Crystal	Symmetry	System	Functional	Midgap formation energy [eV]
barium tin phosphide (Ba3SnP3)	P21/c	phosphorus vacancy, 4e site at (0.34, 0.03, 0.08), most favorable growth conditions for the defect	r2SCAN+rVV10 with HSE06 band edges	0.81